Simulation summary

ScZrN2 [R-3m], (11-20) facet, 9.6-Å-thick slab
functional: WC
electron work function: 2.02 eV

V7W2Mo2 [C2/m], (100) facet, 16.2-Å-thick slab
functional: HSE03
electron work function: 3.41 eV

AlNbCN [P3m1], (11-20) facet, 9.7-Å-thick slab
functional: r2SCAN+SOC
electron work function: 3.64 eV

Mg8Au3Sn2 [Cmmm], (010) facet, 20.5-Å-thick slab
functional: DFT-r2SCAN
electron work function: 4.48 eV

InSn3, (0001)-oriented slab, thickness t ≈ 11 Å
functional: DFT (LDA)
electron work function: 4.20 eV

SrRh2Ga2 [P4/nmm], (100) facet, 6.5-Å-thick slab
functional: DFT-HSE06
electron work function: 3.68 eV

CoCu2Al4 [R-3m], (11-20) facet, 4.1-Å-thick slab
functional: r2SCAN+rVV10
electron work function: 4.45 eV

SiBiTe3, Sn(Bi) in a sheet, doped with 25% tin
functional: DFT-r2SCAN
electron work function: 4.97 eV

ZrTa2C [Cmmm], (100) facet, 7.2-Å-thick slab
functional: DFT (LDA)
electron work function: 4.15 eV

Hf2PdAu3 [P4mm], (110) facet, 7.4-Å-thick slab
functional: r2SCAN+rVV10+SOC
electron work function: 4.60 eV

Hf2IrPd, (001) film, about 9 Å thick (on the ordered crystal's own axes), with Rh for the outermost Ir
functional: BEEF-vdW
electron work function: 4.22 eV

NiAu6Cu5 [Immm], (001) facet, 11.9-Å-thick slab
functional: DFT-r2SCAN
electron work function: 4.91 eV